At the HSE06 level, substitutional N at the O site in amorphous InGaZnO4 quenched at 270 K/ps (O site, original bond lengths 1.93 Å (Zn), 2.06 Å (In), 2.13 Å (In)) (remark: a learned potential made the glass; not checked against measurements, and a related check on crystals missed; one site in one model) shows an energy change on filling the oxygen vacancy from ½N2 (charge 0 before and -1 after, Fermi level at the conduction band edge, negative if favourable) of 1.52 eV and an energy change on filling the oxygen vacancy from ½N2 (charge +2 before and -1 after, Fermi level at the conduction band edge, negative if favourable) of 1.72 eV.
At the HSE06 (relaxed in HSE06) level, F on O's site in amorphous In-Ga-Zn oxide (In:Ga:Zn = 4:1:1) (at an O site originally bonded to Zn at 2.02 Å, In at 2.16 Å, In at 2.16 Å, In at 2.39 Å) (remark: a learned potential made the glass; not checked against measurements; one site in one model) shows an energy change on filling the oxygen vacancy from ½F2 (charge 0 before and +1 after, Fermi level at the conduction band edge, negative if favourable) of -4.76 eV and an energy change on filling the oxygen vacancy from ½F2 (charge +2 before and +1 after, Fermi level at the conduction band edge, negative if favourable) of -4.42 eV.
According to HSE06, N_O in amorphous In-Ga-Zn-O (In:Ga:Zn = 3:2:1) (4-fold O site, pre-defect distances 1.88/1.89 Å to Ga and 2.25/2.29 Å to In) (remark: a learned potential made the glass; not checked against measurements, and a related check on crystals missed; one site in one model) has an energy change on filling the oxygen vacancy from ½N2 (charge 0 before and -1 after, Fermi level at the conduction band edge, negative if favourable) of 0.08 eV and an energy change on filling the oxygen vacancy from ½N2 (charge +2 before and -1 after, Fermi level at the conduction band edge, negative if favourable) of -0.33 eV.
According to HSE06, the F dopant at the O site of amorphous Ga-Zn-O with cation ratio Ga:Zn = 5:1 (on a threefold-coordinated O site with Ga neighbors at 1.79, 1.88 and 1.91 Å in the pristine host) (remark: a learned potential made the glass; not checked against measurements; one site in one model) has an energy change on filling the oxygen vacancy from ½F2 (charge 0 before and +1 after, Fermi level at the conduction band edge, negative if favourable) of -2.13 eV.
According to HSE06, F_O in amorphous In-Ga-Zn-O (In:Ga:Zn = 3:1:1) (oxygen site, original nearest neighbors: Zn 2.07 Å, In 2.12 Å, In 2.16 Å, In 2.22 Å) (remark: a learned potential made the glass; not checked against measurements; one site in one model) has an energy change on filling the oxygen vacancy from ½F2 (charge 0 before and +1 after, Fermi level at the conduction band edge, negative if favourable) of -4.75 eV and an energy change on filling the oxygen vacancy from ½F2 (charge +2 before and +1 after, Fermi level at the conduction band edge, negative if favourable) of -4.80 eV.
According to HISS, the N dopant at the O site of amorphous In-Ga-O with cation ratio In:Ga = 1:1 (on a threefold-coordinated O site with Ga neighbors at 1.85, 1.88 and 2.04 Å in the pristine host) (remark: a learned potential made the glass; not checked against measurements, and a related check on crystals missed; one site in one model) has an energy change on filling the oxygen vacancy from ½N2 (charge 0 before and -1 after, Fermi level at the conduction band edge, negative if favourable) of -0.74 eV and an energy change on filling the oxygen vacancy from ½N2 (charge +2 before and -1 after, Fermi level at the conduction band edge, negative if favourable) of -1.22 eV.
At the DD-PBE0 level, F on O's site in amorphous In-Ga-Zn oxide (In:Ga:Zn = 2:1:1) (at an O site originally bonded to Zn at 1.99 Å, Zn at 2.02 Å, In at 2.15 Å, In at 2.17 Å) (remark: a learned potential made the glass; not checked against measurements; one site in one model) shows an energy change on filling the oxygen vacancy from ½F2 (charge 0 before and +1 after, Fermi level at the conduction band edge, negative if favourable) of -4.37 eV and an energy change on filling the oxygen vacancy from ½F2 (charge +2 before and +1 after, Fermi level at the conduction band edge, negative if favourable) of -5.70 eV.
At the HISS level, the N dopant at the O site of amorphous In-Zn-O with cation ratio In:Zn = 2:1 (O site, originally CN = 4 with r(O–In) = 2.07, 2.15, 2.23, 2.52 Å) (remark: a learned potential made the glass; not checked against measurements, and a related check on crystals missed; one site in one model) shows an energy change on filling the oxygen vacancy from ½N2 (charge 0 before and -1 after, Fermi level at the conduction band edge, negative if favourable) of 1.02 eV and an energy change on filling the oxygen vacancy from ½N2 (charge +2 before and -1 after, Fermi level at the conduction band edge, negative if favourable) of -0.05 eV.
At the HSE06 (relaxed in HSE06) level, F on O's site in amorphous In-Ga oxide (In:Ga = 1:5) (at an O site originally bonded to Ga at 1.83 Å, Ga at 1.95 Å, Ga at 1.95 Å) (remark: a learned potential made the glass; not checked against measurements; one site in one model) shows an energy change on filling the oxygen vacancy from ½F2 (charge 0 before and +1 after, Fermi level at the conduction band edge, negative if favourable) of -4.78 eV and an energy change on filling the oxygen vacancy from ½F2 (charge +2 before and +1 after, Fermi level at the conduction band edge, negative if favourable) of -4.84 eV.
According to HISS, Cl_O in amorphous In-Ga-Zn-O (In:Ga:Zn = 1:1:2) (local environment of the original O: Zn–O 1.94 and 2.00 Å, In–O 2.12 Å, Ga–O 2.14 Å) (remark: a learned potential made the glass; not checked against measurements; one site in one model) has an energy change on filling the oxygen vacancy from ½Cl2 (charge 0 before and +1 after, Fermi level at the conduction band edge, negative if favourable) of -1.40 eV and an energy change on filling the oxygen vacancy from ½Cl2 (charge +2 before and +1 after, Fermi level at the conduction band edge, negative if favourable) of -3.23 eV.
According to HSE06 (relaxed in HSE06), N_O in a-Ga2O3 (on a threefold-coordinated O site with Ga neighbors at 1.82, 1.91 and 1.95 Å in the pristine host) (remark: a learned potential made the glass; not checked against measurements, and a related check on crystals missed; one site in one model) has an energy change on filling the oxygen vacancy from ½N2 (charge 0 before and -1 after, Fermi level at the conduction band edge, negative if favourable) of -0.22 eV and an energy change on filling the oxygen vacancy from ½N2 (charge +2 before and -1 after, Fermi level at the conduction band edge, negative if favourable) of -1.24 eV.
According to DD-PBE0, the N dopant at the O site of amorphous In-Zn-O with cation ratio In:Zn = 1:2 (4-fold O site, pre-defect distances 1.95/2.03 Å to Zn and 2.12/2.51 Å to In) (remark: a learned potential made the glass; not checked against measurements, and a related check on crystals missed; one site in one model) has an energy change on filling the oxygen vacancy from ½N2 (charge 0 before and -1 after, Fermi level at the conduction band edge, negative if favourable) of 0.94 eV and an energy change on filling the oxygen vacancy from ½N2 (charge +2 before and -1 after, Fermi level at the conduction band edge, negative if favourable) of 0.66 eV.